First-principles data

NbTiN2 in C2/m, (101) facet
functional: DFT (r2SCAN)
work function: 2.90 eV

Zr2Te in P4/nmm, (001) facet
functional: r²SCAN+rVV10
work function: 4.06 eV

ZrCo2Si2 in Pbcm, (111) surface
functional: DFT (r2SCAN)
work function: 3.72 eV

FeCo2Si3 in P212121, (201) surface
functional: DFT (r2SCAN)
work function: 4.82 eV

W4KN5 in P4/mmm, (110) facet
functional: r²SCAN+rVV10
work function: 4.03 eV

AlRe2Mo in Fm-3m, (221) facet
functional: DFT (r2SCAN)
work function: 4.41 eV

Al2GaAg2C in P-3m1, (01-15) facet
functional: DFT (r2SCAN)
work function: 4.00 eV

Ti2SiTe2 in R-3m, (0001) facet
functional: r²SCAN+rVV10
work function: 5.12 eV

PtNiP6 in C2/m, (001) facet
functional: DFT (r2SCAN)
work function: 5.29 eV

Zn12Mo in Im-3, (211) facet
functional: DFT (r2SCAN)
work function: 4.25 eV

AlMnTi2 in Pmma, (102) facet, no spin
functional: DFT (r2SCAN)
work function: 3.44 eV

Pd3Lu4 in I4/mmm, (110) facet
functional: DFT (r2SCAN)
work function: 3.35 eV

NbTi2KN4 in P21/m, (001) facet
functional: DFT (r2SCAN)
work function: 2.66 eV

TaNbN2 in P63mc, (10-10) surface
functional: DFT (r2SCAN)
work function: 4.03 eV

Sc4K3Te8 in R-3m, (0001) facet
functional: r²SCAN+rVV10
work function: 2.00 eV

In3Te2Se2 in C2/m, (101) surface
functional: r²SCAN+rVV10
work function: 4.45 eV

MgSb2 in Immm, (101) surface
functional: r²SCAN+rVV10
work function: 3.98 eV

AlPt3Fe2 in C2/m, (11-2) facet
functional: DFT (r2SCAN)
work function: 4.83 eV

RuPtTe4 in P21/c, (102) facet
functional: r²SCAN+rVV10
work function: 4.77 eV

Hg4Pd5La in Cmmm, (010) facet
functional: DFT (r2SCAN)
work function: 4.20 eV

Pd7B4 in C2/c, (20-1) facet
functional: DFT (r2SCAN)
work function: 4.60 eV

Pt5Pd3Ni2 in P4/mmm, (102) facet
functional: DFT (r2SCAN)
work function: 4.96 eV

SnGaPd in F-43m, (110) facet
functional: DFT (PBEsol)
work function: 4.54 eV

ZnMg2 in P-3, (2-1-11) facet
functional: DFT (r2SCAN)
work function: 3.91 eV